First-principles data

Compound & Theory & Remark & Result \\
\hline
Pnma BaI2(100) on Fdd2 TiP2S6(100) & r²SCAN+rVV10 with HSE06 band edges & - & VBM of BaI2 relative to TiP2S6 -0.180 eV; CBM of BaI2 relative to TiP2S6 1.39 eV \\
Li2O (111) (Fm-3m) with a GaN (0001)A (P63mc) overlayer & r²SCAN+rVV10 with HSE06 band edges & - & VBM of GaN relative to Li2O 1.70 eV; CBM of GaN relative to Li2O -1.76 eV \\
Fddd Sc2Se3(001) on R-3m RbLaO2(10-14), fit 3 & r²SCAN+rVV10 with HSE06 band edges & - & VBM of Sc2Se3 relative to RbLaO2 2.26 eV; CBM of Sc2Se3 relative to RbLaO2 -1.24 eV \\
BaS3 (101) (P-421m) with a CdS (10-10) (P63mc) overlayer, coincidence cell 2 & r²SCAN+rVV10 with HSE06 band edges & - & VBM of CdS relative to BaS3 -0.445 eV; CBM of CdS relative to BaS3 -0.705 eV \\
AlGaN2 (100) (Pmc21) [wurtzite (11-20)] with a B6O (01-12) (R-3m) overlayer & r²SCAN+rVV10 with HSE06 band edges & - & VBM of B6O relative to AlGaN2 1.23 eV; CBM of B6O relative to AlGaN2 -0.353 eV \\
P63mc InN(0001)A on P-3m1 PtS2(0001) & r²SCAN+rVV10 with HSE06 band edges & - & VBM of InN relative to PtS2 -1.02 eV; CBM of InN relative to PtS2 -1.54 eV \\
MoSe2 (0001) (P63/mmc) with a Cu2O (111) (Pn-3m) overlayer & r²SCAN+rVV10 with HSE06 band edges & - & VBM of Cu2O relative to MoSe2 0.0971 eV; CBM of Cu2O relative to MoSe2 0.648 eV \\
P21/m HfSe3(001) on R-3m RbNdO2(10-14) & r²SCAN+rVV10 with HSE06 band edges & 4f levels left out & VBM of HfSe3 relative to RbNdO2 0.418 eV; CBM of HfSe3 relative to RbNdO2 -3.54 eV \\
BaZnO2 (10-12) (P3121) with a GeO2 (110) (P42/mnm) overlayer, coincidence cell 3 & r²SCAN+rVV10 with HSE06 band edges & - & VBM of GeO2 relative to BaZnO2 -0.552 eV; CBM of GeO2 relative to BaZnO2 -0.782 eV \\
CuAlS2 (101) (I-42d) with a B6As (01-12) (R-3m) overlayer & r²SCAN+rVV10 with HSE06 band edges & - & VBM of B6As relative to CuAlS2 0.0303 eV; CBM of B6As relative to CuAlS2 0.286 eV \\
TaVO5 (010) (Pnma) with a KDyS2 (0001) (R-3m) overlayer & r²SCAN+rVV10 with HSE06 band edges & 4f levels left out & VBM of KDyS2 relative to TaVO5 3.20 eV; CBM of KDyS2 relative to TaVO5 2.86 eV \\
Ia-3 Sc2O3(100) on Fm-3m SrTe(100) & r²SCAN+rVV10 with HSE06 band edges & - & VBM of Sc2O3 relative to SrTe -3.03 eV; CBM of Sc2O3 relative to SrTe 0.456 eV \\
Cu2CdSnTe4 (001) (I-42m) with a GaSb (100) (F-43m) overlayer & r²SCAN+rVV10 with HSE06 band edges & - & VBM of GaSb relative to Cu2CdSnTe4 0.794 eV; CBM of GaSb relative to Cu2CdSnTe4 0.897 eV \\
LaAlO3 (110) (Pm-3m) with a Ta2O5 (100) (C2/c) overlayer & r²SCAN+rVV10 with HSE06 band edges & - & VBM of Ta2O5 relative to LaAlO3 -0.209 eV; CBM of Ta2O5 relative to LaAlO3 -0.391 eV \\
InP (111)B (F-43m) with a Zn3P2 (101) (P42/nmc) overlayer, coincidence cell 3 & r²SCAN+rVV10 with HSE06 band edges & - & VBM of Zn3P2 relative to InP 0.319 eV; CBM of Zn3P2 relative to InP 0.108 eV \\
P3121 Te(10-10) on I4/mmm Th2N2Te(103) & r²SCAN+rVV10 with HSE06 band edges & - & VBM of Te relative to Th2N2Te 0.0554 eV; CBM of Te relative to Th2N2Te -1.58 eV \\